DFT results

[r²SCAN+rVV10] (101)-oriented alpha-cristobalite SiO2 with 4.9 Q3 Si-OH surface sites per nm², gain peak (mostly the O-H stretch of hydrogen-bonded OH bonded to Si; the lower in wavenumber of 2 such) in the infrared difference spectrum (after less before, reacting groups only, field normal to the surface, 20 cm-1 line width) of the step O-MoCl4* + H2O → O-MoCl3(OH)* + HCl (earlier: MoCl5 binds at O-H and loses Cl as HCl), simulation cell of 1.6 nm² (remark: not checked against measurements; the product may have lower forms): gain in integrated IR intensity per cell, taken as that of one line of matching height = 84 km/mol